CHCHCHCHCCH adsorbed on Cu(111); rev-vdW-DF2; shortest C–Cu bond length between adsorbate and surface: 1.99 Å; longest carbon-carbon bond length in the adsorbate: 1.44 Å